crystal & system & theory & remark & adsorption energy before reaction (negative if bound) [eV] & reaction energy (from the separated reactants to the separated products) [eV] & reaction energy (from the separated reactants to the separated products, at the best site found) [eV] & reaction energy (from the separated reactants to the adsorbed products, before desorption) [eV] & desorption energy of the gaseous product [eV] \\
\hline
β-phase Ga2O3(010) surface after hydroxylation, with areal densities of 5.8 nm⁻² for terminal OH and 5.8 nm⁻² for bridging OH & reaction O-H* + GaBr3 → O-GaBr2* + HBr (first ligand exchange), 1.37 nm² cell & rev-vdW-DF2//r2SCAN+rVV10 & not checked against measurements & -1.55 & -0.38 & -0.88 & -0.75 & 0.37 \\